crystal	theory	remark	electronic reaction energy [eV]	reaction free energy with each gas at 1 bar (200 °C) [eV]	reaction free energy with each gas at 1 bar (300 °C) [eV]	reaction free energy with each gas at 1 bar (400 °C) [eV]
reaction Rh(C2H4)2Cp(g) + 9 HCOOH(g) → Rh(s) + 18 CO(g) + 31/2 H2(g)	rev-vdW-DF2	this method missed its lab check, putting depositions too far uphill	21.42	2.09	-1.12	-4.36
reaction Mo((CH3)3CN)2Cl2(g) + 8 O2(g) → Mo(s) + 8 CO(g) + N2(g) + 2 HCl(g) + 8 H2O(g)	RPBE//rev-vdW-DF2	this method missed its lab check, putting depositions too far uphill	-21.25	-29.22	-30.74	-32.25
the reaction Ru(MeCp)2(g) + CH3CH(CH3)OH(g) → Ru(s) + CH3C(CH3)O(g) + 4 CH3CCH(g)	optB88-vdW//rev-vdW-DF2	this method missed its lab check, putting depositions too far uphill	6.89	3.62	3.01	2.41